## tetragonal tungsten monoboride
DFT (LDA) results
lattice constant a: 3.101 Å
lattice constant c: 16.78 Å
density: 16.03 g/cm³
mean distance to the nearest neighbour: 2.083 Å
shortest distance between two atoms: 1.868 Å
experimental value: a = 3.115, c = 16.93 Å (α, MoB type), density = 15.3 g/cm³ (α, MoB type)